{"formula": "Ta(CH₃)₃Cl adsorbed on the Al-terminated (110) face of Al₃Ta after preadsorption of 2.9 C₂H₅ species per nm²", "case": "simulation cell of 1.4 nm² in the surface plane", "xc": "rev-vdW-DF2", "shortest bond from adsorbate Ta to surface Ta [Å]": 2.66, "shortest bond from adsorbate Ta to surface Al [Å]": 2.79, "shortest bond from adsorbate C to surface Al [Å]": 2.19, "shortest bond from adsorbate Cl to surface Al [Å]": 2.51, "longest Ta-C bond length within the adsorbate [Å]": 2.40, "Ta-Cl bond length within the adsorbate [Å]": 2.48}